Computed values

tetragonal CaFeCoC$_2$ (space group I$\bar{4}$m2); PET-OMat-S (machine-learned potential) (remark: without LO-TO splitting); highest optical phonon frequency at Γ 591 cm^-1
monoclinic ordered CaS$_{0.8}$Se$_{0.2}$ (space group C2/m); PET-OMat-S (machine-learned potential) (remark: without LO-TO splitting); highest optical phonon frequency at Γ 265 cm^-1
trigonal BiGaTeO$_6$ (space group P312); DFT (PBEsol) (remark: without LO-TO splitting); highest optical phonon frequency at Γ 680 cm^-1
tetragonal Ba$_7$Bi$_3$S$_2$ (space group I4/mmm); SevenNet-l3i5 (machine-learned potential) (remark: without LO-TO splitting); highest optical phonon frequency at Γ 193 cm^-1
In7As4Sb3 (space group R3); DFT (PBEsol) (remark: without LO-TO splitting); highest optical phonon frequency at Γ 212 cm^-1
orthorhombic W$_2$Mo$_3$Ni (space group Pmmm); DFT (PBEsol) (remark: without LO-TO splitting); highest optical phonon frequency at Γ 249 cm^-1
cubic ZrRuOsAl (space group F$\bar{4}$3m); r2SCAN meta-GGA (remark: without LO-TO splitting); highest optical phonon frequency at Γ 294 cm^-1
tetragonal Hf$_2$MoIn (space group P4/mmm); MACE-MPA-0 (machine-learned potential) (remark: without LO-TO splitting); highest optical phonon frequency at Γ 164 cm^-1